First-principles data

ZnGeN2 in P3m1, on the lattice of ZnSiN2 by DFT-PBEsol (remark: doubtful) → average Ge-site bond length (first coordination sphere) 1.760 Å
monoclinic Cu2 Ni3 Sn2 in Cm, -1.2% biaxial strain in the (100) plane by DFT-PBE → density of electronic states g(E) within roughly 0.2 eV on either side of the Fermi level 0.628 states/eV per atom, E_strain 0.849 meV per atom, avg. in-plane stress (+ = tension) -0.763 GPa
hexagonal Ge1 Sn1 in P6_3mc, -1.2% biaxial strain in the (11-20) plane by DFT (LDA) → E_strain 2.956 meV per atom, avg. in-plane stress (+ = tension) -1.428 GPa
beta-Si3N4, +2% biaxial strain in the (0001) plane by DFT-PBE → average electron effective mass 0.73 mₑ; vs expt.: Si3N4 (amorphous): electron mass 0.5 m_e (film, approximate value)
K2AuAlI6 in P4/mmm, at 6 GPa by WC → density of electronic states g(E) within roughly 0.2 eV on either side of the Fermi level 0.089 states/eV per atom
cubic In3 K1 P4 Sr1 in P-43m by MACE-MPA-0 (machine-learned potential) → modulus of rigidity (Hill average) 7.62 GPa, VRH Young's modulus 21.45 GPa, elastic stiffness coefficient c11 58.47 GPa, elastic stiffness coefficient c12 28.55 GPa, elastic stiffness coefficient c44 4.68 GPa, ν (Hill average) 0.407
rhombohedral Mg1 Se2 Zn1 in R-3m, -1% uniaxial strain along [0001] by DFT-PBEsol → calculated lowest direct bandgap 0.537 eV
tetragonal Al1 Cd1 In1 Te4 in I-4 by PET-MAD-S 1.6 (machine-learned potential) → modulus of rigidity (Hill average) 16.04 GPa, VRH Young's modulus 40.24 GPa, elastic stiffness coefficient c11 40.03 GPa, elastic stiffness coefficient c12 20.33 GPa, elastic stiffness coefficient c13 21.02 GPa, elastic stiffness coefficient c33 40.90 GPa
rhombohedral Ni3 Pd1 in R-3m, spins ferromagnetic by DFT-PBE → E_form 0.07 eV per atom
tetragonal O6 Pt1 S1 Sr2 in I4/m by DFT-PBE → E_form -1.52 eV per atom
tetragonal Nb2 O6 Pb1 Sn1 in P4/mmm by DFT (LDA) → density of electronic states g(E) within roughly 0.2 eV on either side of the Fermi level 0.400 states/eV per atom
rhombohedral C2 In1 V1 in R3m by PET-MAD-S 1.6 (machine-learned potential) → elastic stiffness coefficient c44 31.17 GPa, ν (Hill average) 0.360, polycrystalline longitudinal elastic wave velocity v_l 6.002 km s⁻¹, transverse sound velocity v_t of the polycrystalline aggregate 2.806 km s⁻¹, elastic Debye temperature θ_D 391.1 K
rhombohedral As3 Ga5 P2 in R3m by DFT-PBEsol → E_form -0.34 eV per atom
orthorhombic Bi4 Nb3 Ta1 in Pmm2, at 3 GPa by DFT-PBE → volume 22.6 Å³ per atom
hexagonal Mo1 S2 Te2 W1 in P-6m2 by DFT-PBE (remark: doubtful: the gap is so narrow that the bands may be crossed or inverted) → calculated lowest direct bandgap 0.079 eV
SnGe3Si2N8 in Pm by MACE-MPA-0 (machine-learned potential) → volume 12.6 Å³ per atom
tetragonal Hf1 O4 Ti1 in I-4m2, at 5 GPa by PET-OMAD-S+D3(BJ) (machine-learned potential) → volume 12.1 Å³ per atom
trigonal Hf1 S1 Te1 in P-3m1, on the lattice of MoSTe by DFT-r2SCAN → density of electronic states g(E) within roughly 0.2 eV on either side of the Fermi level 0.745 states/eV per atom
tetragonal Br1 N1 Ta4 in P4mm by DFT-PBE → a 3.188 Å, unit cell dimension c 10.09 Å, density 13.25 g/cm3, nearest-neighbor distance averaged over all atoms 2.498 Å
D022 VPt3 in I4/mmm, -3% uniaxial strain along [110], other dimensions held by MEAM (force field) → E_strain 18.22 meV per atom, longitudinal stress in uniaxial tension (+) or compression (−) -14.10 GPa
orthorhombic Pb3 S1 Sn3 Te5 in Pmmm, +1.5% uniaxial strain along [001] by r²SCAN+rVV10 → E_strain 1.198 meV per atom, longitudinal stress in uniaxial tension (+) or compression (−) 0.808 GPa
monoclinic Hf1 O4 W1 in Pc by DFT-PBEsol (remark: doubtful: it includes the strain energy of another functional's geometry) → E_form -2.57 eV per atom
monoclinic Ga1 In3 N4 in Pm, +3.6% shear strain between [010] and [100] by DFT-r2SCAN (remark: without LO-TO splitting) → highest-frequency Γ mode without LO–TO splitting 624 cm-1
Mo1 S1 Te1, freestanding sheet, +3% biaxial strain in its plane by SCAN → E_strain 24.19 meV per atom, mean in-plane stress (σ_xx + σ_yy)/2 (negative in compression) 3.733 N/m